Calculated properties

Crystal & Case & Method & Remark & Change in apparent activation energy relative to the clean surface, both measured from the gas phase [eV] \\
\hline
surface reaction CH$_3$OH(ad) → CH$_3$O(ad) + H(ad) on ethylbenzene-modified Ru(10$\bar{1}$5) (1.8 molecules nm⁻²) & 1.69 nm² cell, PhEt: ethylbenzene & rev-vdW-DF2 & this method missed its lab check on clean surfaces' barriers; the clean surface's cell may differ in width & 0.31 \\
CH$_3$OH(a) → CH$_2$OH(a) + H(a) on Rh(211) precovered with 1.7 hexafluoroacetylacetonato ligands/nm² & 1.78 nm² cell, hfac: hexafluoroacetylacetonate & optB88-vdW//rev-vdW-DF2 & the same calculation in rev-vdW-DF2 missed its lab check on clean surfaces' barriers; the layer has a lower arrangement that the search missed; the layer rearranges into a higher form than its reference, and a lower one may exist; the search may have missed a lower arrangement of the layer; the clean surface's cell may differ in width & -0.30 \\
surface reaction CH$_3$CH$_2$OH_ads → CH$_3$CH$_2$O_ads + H_ads on Mo(110) with 4.5 × 10¹⁴ cm⁻² of preadsorbed N(CH$_3$)$_2$ & 1.12 nm² cell & RPBE//rev-vdW-DF2 & the layer rearranges into a higher form than its reference, and a lower one may exist; it binds differently on the clean surface & 1.02 \\
reaction Ir(hfac)(CO)2* + H* → Ir(CO)2* + Hhfac* on Ir(211) precovered with 5.5 H per nm² & 1.82 nm² cell, Hhfac: hexafluoroacetylacetone (enol), hfac: hexafluoroacetylacetonate & optB88-vdW//rev-vdW-DF2 & the same calculation in rev-vdW-DF2 missed its lab check on clean surfaces' barriers; the clean surface's value is doubtful; the clean surface's cell may differ in width & 1.12 \\
Al(CH$_3$)$_3$* ⟶ Al(CH$_3$)$_2$* + CH$_3$* on Al/Co-terminated CoAl(110) with a prior CH$_3$ areal density of 6.6 per nm² & 0.91 nm² cell & rev-vdW-DF2 & this method missed its lab check on clean surfaces' barriers; the layer rearranges into a higher form than its reference, and a lower one may exist; only an estimate, as no saddle converged; it binds differently on the clean surface; DFT didn't follow the whole path; the clean surface's value is doubtful & 2.43 \\
SiH$_2$I$_2$(ads) → SiH$_2$I(ads) + I(ads) on Si-terminated tetragonal WSi$_2$(112), CH$_3$-precovered at 4.8 nm⁻² & 1.24 nm² cell & rev-vdW-DF2 & this method missed its lab check on clean surfaces' barriers; the barrier may be too high, as the path starts above the reactants' lowest state; the surface itself rearranges; the layer rearranges into a higher form than its reference, and a lower one may exist; it binds differently on the clean surface & 1.39 \\
CoH(PF$_3$)$_4$(ad) → Co(PF$_3$)$_4$(ad) + H(ad) on Co/Si-terminated CoSi(100) precovered with 5.1 × 10¹⁴ P atoms/cm² & 1.56 nm² cell & rev-vdW-DF2 & this method missed its lab check on clean surfaces' barriers; it binds differently on the clean surface; the clean surface's cell may differ in width; the clean surface's value is doubtful & 0.83 \\
reaction Sc(MeCp)3* → Sc(cyclo[C(CH2)CHCHCHCH])(MeCp)2* + H* on Al/Sc-terminated Al3Sc(111) precovered with 10.3 Sc per nm² & 2.03 nm² cell & rev-vdW-DF2 & this method missed its lab check on clean surfaces' barriers; the surface itself rearranges; only an estimate, as no saddle converged; a reactant or product has no intact minimum; it binds differently on the clean surface & -3.25 \\
Al(CH$_3$CH(CH$_2$)CH$_3$)3* → Al(CH$_3$CH(CH$_2$)CH$_3$)2* + CH$_3$CH(CH$_2$)CH$_3$* on the Al-terminated (100) surface of RuAl with 13.6 O/nm² preadsorbed & 1.61 nm² cell & rev-vdW-DF2 & this method missed its lab check on clean surfaces' barriers; the layer has a lower arrangement that the search missed; the saddle has no imaginary mode on a rigid slab; the surface itself rearranges; the layer rearranges into a lower form than its reference; the search may have missed a lower arrangement of the layer; may include a further rebuilding of the surface; the clean surface was searched harder than the layer; it binds differently on the clean surface & -1.46 \\
the reaction HCl* → Cl* + H* on Ru/Si-terminated CsCl-type RuSi(110) precovered with 6.2 P per nm² & 0.97 nm² cell & r2SCAN+rVV10//rev-vdW-DF2 & the same calculation in rev-vdW-DF2 missed its lab check on clean surfaces' barriers; it binds differently on the clean surface & 0.25 \\
reaction Ti(N(CH3)2)3(Cp)* → Ti(cyclo[CCHCHCHCH])(N(CH3)2)3* + H* on Si-terminated C54-TiSi2(111) precovered with 2.8 (Cp) per nm² & 1.82 nm² cell & optB88-vdW//rev-vdW-DF2 & the same calculation in rev-vdW-DF2 missed its lab check on clean surfaces' barriers; the clean surface was searched harder than the layer; it binds differently on the clean surface & 0.87 \\
Cl elimination from adsorbed NiCl$_2$ to adsorbed NiCl on Si-terminated NiSi$_2$(111) already carrying 8.7 Cl/nm² & 1.15 nm² cell & rev-vdW-DF2 & this method missed its lab check on clean surfaces' barriers; the saddle has no imaginary mode on a rigid slab; the surface itself rearranges & 2.75 \\
decomposition of Al(CH$_3$)$_3$F* to Al(CH$_3$)$_3$* + F* over aluminum-terminated Al$_3$Ta(110) with preadsorbed carbon (8.6 atoms/nm²) & 1.4 nm² cell & rev-vdW-DF2 & this method missed its lab check on clean surfaces' barriers; the layer has a lower arrangement that the search missed; the surface itself rearranges; counts from the reactant's rearranged layer; may include a further rebuilding of the surface; the clean surface's value is doubtful; further bonds break past the saddle & -0.67 \\